Computed values

Formula, Space group, Case, Theory, Result
C18H18Br2N2O2, "P-1, #2", at 1 GPa, r2SCAN+D3(BJ), direction-averaged hole mass m_h (harmonic mean) 2.696 m_e
HfN2Ti2, "Immm, #71", -, optB88-vdW, "near-Fermi-level density of states (DOS, window half-width ≈ 0.2 eV) 0.409 states/eV per atom"
MgSe2Zn, "P4/mmm, #123", -, WC, "near-Fermi-level density of states (DOS, window half-width ≈ 0.2 eV) 0.265 states/eV per atom; average Fermi velocity 2.914 10⁵ m/s; isotropic shear modulus μ (Hill approximation) 42.86 GPa; E_Hill 107.9 GPa; elastic stiffness coefficient c11 132.3 GPa; elastic stiffness coefficient c12 48.33 GPa"
3R delafossite CuO2Y, -, +3% biaxial strain in the (0001) plane, hybrid DFT (HSE06), calculated smallest direct gap 3.976 eV; direction-averaged hole mass m_h (harmonic mean) 2.540 m_e; energy relative to the unstrained structure 16.08 meV atom⁻¹; average in-plane stress (tensile positive) 5.695 GPa
Au4Hf, "I4/mmm, #139", on the lattice of NbAu4, DFT (PBEsol), "near-Fermi-level density of states (DOS, window half-width ≈ 0.2 eV) 0.537 states/eV per atom"
Ba3O8Si2Sr, "Amm2, #38", -, LAK, calculated band gap 3.86 eV
CuHfN2, "I4_1/amd, #141", -, RPA@r2SCAN, formation energy from the elements -0.74 eV atom⁻¹
CCsN5O2, "Cc, #9", -, hybrid DFT (HSE06), calculated band gap 4.47 eV
AsAuF6, "Fm-3m, #225", -, DFT (r2SCAN), "mass per unit volume 4.300 g/cm3; nearest-neighbor distance averaged over all atoms 1.841 angstrom; cell length a 8.416 angstrom; ⟨d_NN⟩ (As site, 6-fold coordination) 1.754 angstrom"
Co6Si4Ti, "P-6m2, #187", at 8 GPa, DFT (r2SCAN), average volume per atom 11.0 A^3/atom
HgMgTe2, "P3m1, #156", -, DFT (PBEsol), absorption index k at 193 nm 2.151
AgAl4Ni2, "I4mm, #107", -, DFT (r2SCAN), formation energy from the elements -0.30 eV atom⁻¹